At the TASK level, O-deficient site (V_O) with added Cl close to the a-HfO2/a-Al2O3 interface (distance from interface 1 into the amorphous Al2O3: 0.1 Å) (remark: one site in one model; shallow levels aren't counted; the passivant doesn't stay bonded at the defect; includes a wider rearrangement of the stack; its depth differs with its charge) shows a thermodynamically stable charge state with EF at the valence band maximum of amorphous HfO2 of 3 e and an equilibrium defect charge in the n-type limit, EF = EC of amorphous HfO2 of 1 e.